First-principles data

Sb3AlGa2P2As4 in Cm, monoclinic by r2SCAN (remark: doubtful: it includes the strain energy of another functional's geometry) => mixing enthalpy with respect to Cm Sb3Ga3P2As4 and Cm Sb3Al3P2As4 2.020 meV per atom